DFT results

Ta3HfC4 (space group Pm-3m)
functional: PET-MAD-S 1.6 (machine-learned potential)
longitudinal speed of sound in a polycrystal: 5.683 km/s
transverse speed of sound in a polycrystal: 3.283 km/s
elastic Debye temperature: 482.6 K

ZrTiN (space group Pmn21)
functional: DFT (r2SCAN)
longitudinal speed of sound in a polycrystal: 7.431 km/s
transverse speed of sound in a polycrystal: 4.128 km/s
elastic Debye temperature: 565.2 K

ScAuSi (space group F-43m)
functional: PET-OMAD-S (machine-learned potential)
longitudinal speed of sound in a polycrystal: 4.820 km/s
transverse speed of sound in a polycrystal: 2.380 km/s
elastic Debye temperature: 297.6 K

zinc-blende ZnO, uniaxial [001] strain of +2%
functional: DFT-PBEsol
longitudinal speed of sound in a polycrystal: 5.868 km/s
transverse speed of sound in a polycrystal: 2.609 km/s
elastic Debye temperature: 385.0 K
experiment: unstrained ZnO (P63mc): longitudinal speed of sound 6.4 km/s (300 K), transverse speed of sound 2.945 km/s (300 K); unstrained ZnO (wurtzite, P63mc): Debye temperature 416 K (extrapolated to 0 K)

InB3N4 (space group P-43m)
functional: PET-OMAD-S (machine-learned potential)
longitudinal speed of sound in a polycrystal: 9.521 km/s
transverse speed of sound in a polycrystal: 5.446 km/s
elastic Debye temperature: 901.0 K

YAlN2 (space group P3m1), -1.5% (0001) biaxial strain
functional: DFT-PBEsol
longitudinal speed of sound in a polycrystal: 6.761 km/s
transverse speed of sound in a polycrystal: 3.005 km/s
elastic Debye temperature: 419.9 K

Ge5C3 (space group P-43m)
functional: PET-OMAD-S (machine-learned potential)
longitudinal speed of sound in a polycrystal: 6.560 km/s
transverse speed of sound in a polycrystal: 3.893 km/s
elastic Debye temperature: 528.5 K

Heusler TiRu2Al (space group Fm-3m)
functional: PET-OMAD-S (machine-learned potential)
longitudinal speed of sound in a polycrystal: 6.267 km/s
transverse speed of sound in a polycrystal: 3.380 km/s
elastic Debye temperature: 470.3 K